Simulation summary

hafnium(IV) oxide, recoiling O atom, monoclinic baddeleyite structure, axes a < b < c, β = 99°, bonded to 4 Hf, 192-atom cell at 0 K, kicked along [-1 0.34 0.28], 20° from pointing at a bonded neighbour, on a line that passes 0.7 Å from the Hf atom 2.0 Å ahead
functional: r²SCAN molecular dynamics
remark: this method missed its lab check in oxides; the pseudopotentials are a few % off in the closest collision
TDE for any surviving defect: 28.4 eV
threshold displacement energy for Frenkel pair formation (not necessarily involving the struck atom): 28.4 eV